Calculated properties

r2SCAN+SOC gives Al2 In1 P1 Sb2 [Imm2] a theoretical band gap Eg of 1.13 eV.